orthorhombic phosphoric anhydride (P2O5) in #43 was studied in r2SCAN shifted to the HSE06 gap, where its RI (long-wavelength limit) equals 1.57, its ε_inf equals 2.47, its 589 nm refractive index equals 1.58, its long-wavelength Δn equals 0.047, its Δn(589 nm) equals 0.049 and its Abbe's number equals 84. Measurements on it find a refractive index of 1.545 (orthorhombic, at 589 nm, least principal value, metastable phase) and a size of the birefringence of 0.044 (orthorhombic (metastable)).

triclinic C18H20CoN4O6 in #2 was studied in r2SCAN+rVV10 shifted to the HSE06 gap, where its RI (long-wavelength limit) equals 1.68, its ε_inf equals 2.83, its 589 nm refractive index equals 1.70, its long-wavelength Δn equals 0.265, its Δn(589 nm) equals 0.284 and its Abbe's number equals 43.

Within r2SCAN+rVV10 shifted to the HSE06 gap, monoclinic C12H18BaN8O10 in #5 is found to have a RI (long-wavelength limit) of 1.68, an ε_inf of 2.83, a 589 nm refractive index of 1.71, a long-wavelength Δn of 0.144, a Δn(589 nm) of 0.155 and an Abbe's number of 40.

Within r2SCAN+rVV10 shifted to the HSE06 gap, rhombohedral thallium antimony ditelluride (TlSbTe2) in #166 is found to have a RI (long-wavelength limit) of 5.46, an ε_inf of 29.8, a 589 nm refractive index of 5.90, a long-wavelength Δn of 0.096, a Δn(589 nm) of 0.096 and a direct optical absorption onset E_onset at 1 μm⁻¹ of 0.78 eV.

rhombohedral As2Te2Se in #166 was studied in r2SCAN+rVV10 shifted to the HSE06 gap, where its RI (long-wavelength limit) equals 5.83, its ε_inf equals 34.0, its 589 nm refractive index equals 6.83, its long-wavelength Δn equals 0.835, its Δn(589 nm) equals 2.040 and its direct optical absorption onset E_onset at 1 μm⁻¹ equals 1.03 eV.

trigonal CsKCd2P2 in #164 was studied in r2SCAN+rVV10 shifted to the HSE06 gap, where its RI (long-wavelength limit) equals 2.79, its ε_inf equals 7.80, its 589 nm refractive index equals 3.02, its long-wavelength Δn equals 0.764, its Δn(589 nm) equals 0.760 and its direct optical absorption onset E_onset at 1 μm⁻¹ equals 1.11 eV.

trigonal RaPdTeO6 in #149 was studied in r2SCAN shifted to the HSE06 gap, where its RI (long-wavelength limit) equals 2.09, its ε_inf equals 4.35, its 589 nm refractive index equals 2.18, its long-wavelength Δn equals 0.167, its Δn(589 nm) equals 0.209 and its Abbe's number equals 14.

orthorhombic Na2SiP2 in #72 was studied in r2SCAN shifted to the HSE06 gap, where its RI (long-wavelength limit) equals 2.50, its ε_inf equals 6.26, its 589 nm refractive index equals 2.76, its long-wavelength Δn equals 0.320, its Δn(589 nm) equals 0.364 and its direct optical absorption onset E_onset at 1 μm⁻¹ equals 2.41 eV.